- reaction IrO(Cp)* → IrO* + (Cp)* on Ir(100): harmonic transition-state theory on optB88-vdW//rev-vdW-DF2 (remark: the same calculation in rev-vdW-DF2 missed its lab check on barriers; an adsorbate's ring lies on the surface, and has nearly left its metal) log10 of the forward rate constant in s⁻¹ (200 °C) 10.0, log10 of the forward rate constant in s⁻¹ (300 °C) 10.6, log10 of the forward rate constant in s⁻¹ (400 °C) 10.9
- HCOOH* dissociation to COOH* + H* on O/Ru(0001) with 9.8 O atoms/nm², in-plane cell area 1.02 nm²: harmonic transition-state theory on r2SCAN+rVV10//rev-vdW-DF2 (remark: the same calculation in rev-vdW-DF2 missed its lab check on clean surfaces' barriers; the barrier may be too high, as the path starts above the reactants' lowest state) log10 of the forward rate constant in s⁻¹ (200 °C) 1.7, log10 of the forward rate constant in s⁻¹ (300 °C) 3.6, log10 of the forward rate constant in s⁻¹ (400 °C) 4.9, log10 of the backward rate constant in s⁻¹ (300 °C, per site at unit coverages) 4.7
- reaction of adsorbed HfF₂ with adsorbed H to form adsorbed HfF and HF on the Si-terminated (210) surface of HfSi (lattice constants b < c < a): harmonic transition-state theory on optB88-vdW//rev-vdW-DF2 (remark: the same calculation in rev-vdW-DF2 missed its lab check on barriers) log10 of the forward rate constant in s⁻¹ (200 °C, per site at unit coverages) -13.7, log10 of the forward rate constant in s⁻¹ (300 °C, per site at unit coverages) -8.8, log10 of the forward rate constant in s⁻¹ (400 °C, per site at unit coverages) -5.3, log10 of the backward rate constant in s⁻¹ (300 °C, per site at unit coverages) 11.1
- HCOOH* dissociation to HCOO* + H* on CH₂CHCH₂/Rh(111) with 3.0 CH₂CHCH₂ species/nm², in-plane cell area 1.01 nm²: harmonic transition-state theory on RPBE//rev-vdW-DF2 (remark: the reactant is unbound in this method, so this means little) log10 of the forward rate constant in s⁻¹ (200 °C) 11.7, log10 of the forward rate constant in s⁻¹ (300 °C) 12.0, log10 of the forward rate constant in s⁻¹ (400 °C) 12.1